{"formula": "iridium", "sg": "Fm-3m", "case": "isolated [110] nanowire with a diameter of 0.45 nm, made, 3 atoms per repeat", "xc": "DFT (r2SCAN)", "remark": "this method missed its lab check on elements' work functions; the relaxation wasn't fully converged; magnetic here, unlike the bulk, perhaps spuriously", "work function Φ [eV]": 5.01}
{"formula": "pseudomorphic Ir on W(100)", "case": "3 monolayers", "xc": "r2SCAN+rVV10", "remark": "the slab's magnetism may be an artefact", "WF [eV]": 5.07, "shortest bond from the contact layer to a substrate W atom [Å]": 2.58, "net Bader charge per atom of the first layer [e]": -0.69, "magnitude of the topmost atomic layer's Hirshfeld magnetic moment per atom (spin only) [Bohr magnetons]": 0.72, "first moment of the top layer's d-projected DOS relative to E_F [eV]": -2.14}
{"formula": "atomic F adlayer on Si/Ti-terminated Ti5Si3(0001)", "case": "1.44 nm² cell", "xc": "rev-vdW-DF2", "remark": "lies above a mixture of thinner and denser layers in rev-vdW-DF2; the program warned about an electronic state", "work function for an areal density of 10.4 adsorbates per nm² [eV]": 6.63, "adsorbate Bader charge, averaged over the adlayer, at 10.4 adsorbates/nm² [e]": -0.70}
{"formula": "titanium nitride", "sg": "Fm-3m", "case": "unsupported (110) film with a thickness of 1.2 nm, made, 8 atomic layers", "xc": "RPBE on rescaled r2SCAN geometries", "remark": "this method missed its lab check on elements' work functions", "work function Φ [eV]": 2.98}
{"formula": "fully strained (unrelaxed in-plane) epitaxial Zn layer on Al(100)", "case": "1 monolayer", "xc": "r2SCAN+rVV10", "WF [eV]": 4.45, "shortest bond from the contact layer to a substrate Al atom [Å]": 2.74, "magnitude of the topmost atomic layer's Hirshfeld magnetic moment per atom (spin only) [Bohr magnetons]": 0.00}
{"formula": "lone iridium atom on a free-standing one-layer 1H-TaS2 membrane with one vacant S column (two S atoms missing)", "case": "where it lands, in a periodic sheet of 46 atoms", "xc": "rev-vdW-DF2", "vacuum level on the atom's side minus Fermi level [eV]": 5.84}
{"formula": "atomic F adlayer on the Ni/Si-terminated NiSi(010) surface (b < a < c)", "case": "1.16 nm² cell", "xc": "rev-vdW-DF2", "remark": "the surface itself rearranges", "work function for an areal density of 10.4 adsorbates per nm² [eV]": 6.33, "adsorbate Bader charge, averaged over the adlayer, at 10.4 adsorbates/nm² [e]": -0.83}
{"formula": "fully strained (unrelaxed in-plane) epitaxial Os layer on W(110)", "case": "1 monolayer", "xc": "r2SCAN+rVV10", "WF [eV]": 4.72, "shortest bond from the contact layer to a substrate W atom [Å]": 2.63, "net Bader charge per atom of the first layer [e]": -0.44, "magnitude of the topmost atomic layer's Hirshfeld magnetic moment per atom (spin only) [Bohr magnetons]": 0.00, "first moment of the top layer's d-projected DOS relative to E_F [eV]": -1.35}
{"formula": "Br-adatom-covered β-Mo2N(001) (Mo/N-terminated)", "case": "1.08 nm² cell", "xc": "rev-vdW-DF2", "remark": "lies above a mixture of thinner and denser layers in rev-vdW-DF2", "work function for an areal density of 10.2 adsorbates per nm² [eV]": 5.39, "adsorbate Bader charge, averaged over the adlayer, at 10.2 adsorbates/nm² [e]": -0.34}
{"formula": "tungsten disilicide", "sg": "I4/mmm", "case": "isolated [001] nanowire with a diameter of 1.03 nm, made, 48 atoms per repeat, as W16Si32", "xc": "PBEsol on rescaled r2SCAN geometries", "remark": "this method missed its lab check on elements' work functions", "work function Φ [eV]": 4.55}
{"formula": "fully strained (unrelaxed in-plane) epitaxial Co layer on Rh(111)", "case": "3 monolayers", "xc": "r2SCAN+rVV10", "remark": "the slab's magnetism may be an artefact", "WF [eV]": 4.49, "shortest bond from the contact layer to a substrate Rh atom [Å]": 2.55, "net Bader charge per atom of the first layer [e]": 0.17, "magnitude of the topmost atomic layer's Hirshfeld magnetic moment per atom (spin only) [Bohr magnetons]": 1.98, "first moment of the top layer's d-projected DOS relative to E_F [eV]": -1.81}
{"formula": "fully strained (unrelaxed in-plane) epitaxial Rh layer on Nb(110)", "case": "3 monolayers", "xc": "r2SCAN+rVV10", "WF [eV]": 4.65, "shortest bond from the contact layer to a substrate Nb atom [Å]": 2.61, "net Bader charge per atom of the first layer [e]": -0.49, "magnitude of the topmost atomic layer's Hirshfeld magnetic moment per atom (spin only) [Bohr magnetons]": 1.39, "first moment of the top layer's d-projected DOS relative to E_F [eV]": -1.72}
{"formula": "SiH adsorbate layer on the mixed Si–Ti termination of C54 TiSi2(131) (axis convention a < b < c)", "case": "1.11 nm² cell", "xc": "rev-vdW-DF2", "work function for an areal density of 0.9 adsorbates per nm² [eV]": 4.62, "adsorbate Bader charge, averaged over the adlayer, at 0.9 adsorbates/nm² [e]": -0.31, "work function for an areal density of 2.7 adsorbates per nm² [eV]": 4.59, "adsorbate Bader charge, averaged over the adlayer, at 2.7 adsorbates/nm² [e]": -0.28, "work function for an areal density of 5.4 adsorbates per nm² [eV]": 4.47, "adsorbate Bader charge, averaged over the adlayer, at 5.4 adsorbates/nm² [e]": -0.21}
{"formula": "N(CH3)2/IrSi(011), Si-terminated (axes b < a < c)", "case": "1.57 nm² cell", "xc": "rev-vdW-DF2", "work function for an areal density of 4.4 adsorbates per nm² [eV]": 3.89, "adsorbate Bader charge, averaged over the adlayer, at 4.4 adsorbates/nm² [e]": -0.71, "work function for an areal density of 5.1 adsorbates per nm² [eV]": 3.85, "adsorbate Bader charge, averaged over the adlayer, at 5.1 adsorbates/nm² [e]": -0.71}
{"formula": "an adlayer of CH3 on Ru(10-15)", "case": "1.35 nm² cell", "xc": "rev-vdW-DF2", "remark": "at best metastable in rev-vdW-DF2", "work function for an areal density of 11.8 adsorbates per nm² [eV]": 4.62, "adsorbate Bader charge, averaged over the adlayer, at 11.8 adsorbates/nm² [e]": -0.25}
{"formula": "gold", "sg": "Fm-3m", "case": "unsupported (111) film with a thickness of 1.91 nm, made, 8 atomic layers", "xc": "DFT (r2SCAN)", "remark": "this method missed its lab check on elements' work functions", "work function Φ [eV]": 5.17}